Computed values

Crystal; System; Functional; Remark; Substitutional molybdenum energy relative to the most stable molybdenum state there [eV]
interfacial diffusion of Mo along the Ti-terminated Rh(111)–TiN(111) coincidence boundary; domain-matched at 16:13 surface unit cells, 13.9° twist, TiN carrying strains of -0.4% and -0.4%; DFT-r2SCAN; "this method missed its lab check; an idealized interface"; 0.00